| Formula | Symmetry | System | Theory | Remark | E$_{surf}$ [J/m^2] |
|---|---|---|---|---|---|
| La$_2$InTe | #225 | (1 1 1) slab | r2SCAN meta-GGA | - | 0.4 |
| Tl$_3$AsS$_3$ | #160 | (10$\bar{1}$1) slab | r2SCAN+rVV10 | - | 0.3 |
| CdZn4O5 | P3m1 | (10-11) surface | r2SCAN meta-GGA | may be polar | 1.1 |
| Ca$_4$GeN$_4$ | #15 | (1 1 1) slab | r2SCAN meta-GGA | - | 0.9 |
| YNb$_2$Al$_4$ | #139 | (1 1 2) slab | r2SCAN meta-GGA | - | 1.8 |
| ZnSiAsP | #24 | (2 1 1) slab | r2SCAN meta-GGA | - | 0.9 |
| ordered ZnTe$_{0.25}$S$_{0.75}$ | #160 | (11$\bar{2}$0) slab | r2SCAN+rVV10 | - | 0.5 |
| Mn$_3$Fe$_{20}$B$_6$ | #225 | (1 0 0) slab | r2SCAN meta-GGA | - | 2.6 |
| NaLaScSbO$_6$ | #4 | (1 1 1) slab | r2SCAN meta-GGA | - | 1.3 |
| NaCl-type ScBi | - | (1 0 0) slab | DFT (PBEsol) | - | 0.6 |
| Hf$_3$MoZn$_2$ | #164 | (0001) slab | r2SCAN meta-GGA | - | 2.1 |
| Y$_3$GaN$_2$ | #194 | (10$\bar{1}$0) slab | r2SCAN meta-GGA | - | 1.1 |
| LiGdCuTe$_4$ | #129 | (0 0 1) slab | r2SCAN meta-GGA | - | 0.1 |
| walstromite (BaCa$_2$Si$_3$O$_9$) | - | (0 0 1) slab | r2SCAN meta-GGA | - | 0.4 |
| Ca2Ag5 | Ibam | (101) surface | r2SCAN meta-GGA | - | 0.7 |
| BaCdBi$_2$ | #139 | (1 0 2) slab | r2SCAN+rVV10 | - | 0.6 |